First-principles data

According to r²SCAN+rVV10, glassy 55Al₂O₃–45HfO₂ (mol%) (remark: a learned potential made the glass) has a minimum thermal conductivity at 300 K (Cahill-Pohl model) of 1.2 W/(m·K), a high-temperature limit of the Cahill-Pohl minimum thermal conductivity of 1.4 W/(m·K), a longitudinal sound velocity of 6.06 km/s and a transverse sound speed c_T of 3.23 km/s.
At the r²SCAN+rVV10 level, amorphous As32Ge18S50 (remark: a learned potential made the glass; its conductivities tend to be high) shows a minimum thermal conductivity at 300 K (Cahill-Pohl model) of 0.36 W/(m·K), a high-temperature limit of the Cahill-Pohl minimum thermal conductivity of 0.36 W/(m·K), a longitudinal sound velocity of 2.73 km/s and a transverse sound speed c_T of 1.54 km/s.